Calculated properties

At the r²SCAN+U level, the (121) surface of GdVO3 [Pnma] (remark: with the H2O split) shows an E_ads(H2O) on a metal or metalloid ion of -1.83 eV and a ΔΔE_ads(H2O − NH3) at a metal/metalloid ion site of -0.48 eV.

At the HSE06+D3 level, InSb3Se6 [P21/m] shows a calculated direct band gap of 0.63 eV, a calculated band gap in the presence of spin-orbit coupling of 0.59 eV, a mass density of 6.20 g/cm3 and a decomposition energy (negative if stable) of 14 meV atom⁻¹.

According to DFT (PBEsol), tetragonal HfTaN [#129] has a B_0 of 239 GPa.

At the r²SCAN+rVV10 level, monoclinic Na2ZrSe3 [#12] shows a B_0 of 42 GPa.

At the DFT (r2SCAN) level, tetragonal Ag2InBSe4 [#82] shows a mass density of 5.81 g/cm3, a decomposition energy (negative if stable) of 32 meV atom⁻¹ and a cohesive energy (E_coh) of 3.38 eV per atom.

At the DFT (r2SCAN) level, tetragonal Li3Ag2 [#123] shows a V/N of 16.4 Å³/atom.

According to DFT (r2SCAN), orthorhombic IrS2 (iridium disulfide) [#62] has a G of 82 GPa and a Young's modulus (Y) of 205 GPa.

At the DFT (r2SCAN) level, the (0001) surface of AlB2-type tantalum diboride [#191] (slab: large) shows a r²SCAN adsorption energy of O of -2.39 eV.

At the the study of doping limits (r²SCAN+rVV10, against HSE06's band edges) level, orthorhombic CsTmCdSe3 [#63] shows an n-type dopability limit below the conduction-band minimum (CBM) of 0.89 eV and an E_F − E_V at the p-type doping limit of 0.02 eV.

At the r²SCAN+rVV10 level, orthorhombic Ta2Pt3S8 [#55] shows a mass density of 7.76 g/cm3, a decomposition energy (negative if stable) of -17 meV atom⁻¹ and a cohesive energy (E_coh) of 5.45 eV per atom.

At the DFT (r2SCAN) level, a neutral Ca vacancy in Ca2Pd4Ge3 [Cmce] (Ca-rich) shows a formation energy E_f of 2.72 eV.

At the DFT (r2SCAN) level, orthorhombic Mg5AgGa2 [#55] shows a mass density of 3.99 g/cm3, a decomposition energy (negative if stable) of 42 meV atom⁻¹, a cohesive energy (E_coh) of 2.27 eV per atom and a total DOS at the Fermi energy of 0.34 per eV per atom.

According to DFT (r2SCAN), tetragonal Cu2BeSiSe4 [#82] has an ion-clamped dielectric constant (r²SCAN) of 7.95.

At the hybrid DFT (HSE06) level, trigonal ScSiSe3 [#162] shows a calculated direct band gap of 2.03 eV and a calculated band gap in the presence of spin-orbit coupling of 2.02 eV.

At the DFT (r2SCAN) level, Y2AgGa [Fm-3m] shows a G of 35 GPa and a Young's modulus (Y) of 90 GPa.

At the the study of a defect (r²SCAN, along one configuration coordinate) level, Na on Sr's site in Sr2HfO4 [P42/ncm] shows a defect Huang-Rhys factor S of 27.1 and a RT width of the acceptor PL band of 0.663 eV.

At the DFT (r2SCAN) level, Mn5Fe2 [C2/m] shows a V/N of 13.3 Å³/atom.

At the hybrid DFT (HSE06) level, monoclinic ordered K2SiTe0.125Se0.875S2 [#8] shows a calculated VBM–CBM gap of 3.42 eV.

According to r²SCAN+rVV10, monoclinic BiCuTe [#12] has a surface energy of the most stable facet and termination of 0.19 J m⁻² and a work function of the most stable termination of the lowest-energy surface of 3.87 eV.

At the r²SCAN+U level, the (01-12) surface of alpha-Fe2O3 [R-3c] shows a γ_surf of 1.32 J m⁻². Experimentally, Fe2O3 (R-3c) has a mean surface energy of 1.357 J/m².

At the band alignment (HSE06, as a correction to r²SCAN+rVV10) level, the (0001) surface of In2S3 [R-3c] shows a HSE06 limiting barrier height for carriers from CdTe of -1.69 eV, a HSE06 valence band offset (hole barrier) from CdTe at the most stable surface of 1.59 eV and a ΔE_c relative to CdTe (HSE06, most stable surface) of -1.69 eV.

At the DFT (r2SCAN) level, rhombohedral Co4GaGe3 [#146] shows a highest magnetic moment on any atom of 0.89 μ_B, a μ_0M_s of 0.36 T, a magnitude of the spin polarization at the Fermi level of 100 % and a lowest energy among non-FM spin configurations, referenced to FM of 15 meV per magnetic atom.

At the DFT (r2SCAN) level, trigonal NaZn2F6 [#162] shows a G of 22 GPa and a Young's modulus (Y) of 56 GPa.

According to DFT (r2SCAN), the (010) surface of monoclinic ZnSn2As3 [#9] has a H2 adsorption energy ΔE_ads in the molecular state from r2SCAN of -0.05 eV.

According to r²SCAN+rVV10, the (11-20) surface of DyBiTe3 [R3m] has a γ_surf of 0.68 J m⁻².

At the DFT (r2SCAN) level, rhombohedral SrCeO3 (strontium cerate) [#148] shows a net spin moment of 0.00 μB per atom.

According to r²SCAN+rVV10, triclinic SiAs4Se8 [#1] has a calculated VBM–CBM gap of 0.86 eV.

According to DFT (r2SCAN), monoclinic Ti3Se4 [#12] has a B_0 of 68 GPa.

At the r²SCAN+rVV10 level, the (10-1) surface of monoclinic C6N4 (tetracyanoethylene) [#14] shows a γ_surf of 0.17 J m⁻².

At the DFT (r2SCAN) level, the (100) surface of tetragonal SrCu4Sn2 [#140] shows a r²SCAN adsorption energy of F of -1.467 eV.

At the DFT (r2SCAN) level, rhombohedral Ca2Pd3Al [#166] shows a calculated VBM–CBM gap of 0.00 eV.

At the DFT (r2SCAN) level, the (001) surface of monoclinic YSbSe3 [#11] shows a γ_surf of 0.04 J m⁻².